Q: What does DFT-PBEsol give for Sc₂VMoC₄ [P6₃/mmc]?
A: The ΔHf is -0.53 eV per atom.

Q: What does DFT-r2SCAN give for CoSc6N4 [I4/mmm]?
A: The ΔHf is -1.66 eV per atom.

Task: estimate the DFT-r2SCAN result for Ni₃Ga₄ [Ia-3d].
Answer: ΔHf -0.41 eV per atom

Task: estimate the r2SCAN+rVV10 result for tungsten sulfide selenide [P31m].
Answer: ΔHf -0.59 eV per atom